First-principles data

α-cristobalite SiO2(101) surface with 4.9 single silanol groups per nm², O atom (in Cl3GeH2HfO3; bonded to H and Ge; accepting an H bond from O, donating an H bond to O; one of 2 alike) of the adsorbed product of the step Ge-O-H* + HfCl4 → Ge-O-HfCl3* + HCl (earlier: GeCl4 binds at O-H and loses Cl as HCl, then H2O replaces the grafted group's Cl with OH, releasing HCl (three times)), adsorbate coverage of 0.61 per nm² by HSE06 ΔSCF on r2SCAN+rVV10 geometries (remark: its lab check passed, but had no case like this; the product may have lower forms) => O 1s BE (vs. E_vac of the adsorbate-free surface, one-point calibration to experiment) 537.88 eV, O 1s binding energy shift relative to the substrate peak -0.07 eV